With PET-OMat-S (machine-learned potential), we obtain for monoclinic AlB2N2P (Cm, monoclinic) a formation enthalpy of -0.61 eV/atom.
With DFT-LDA, we obtain for cubic Sr3ZnO4 (Pm-3m, cubic) a formation enthalpy of -2.53 eV/atom.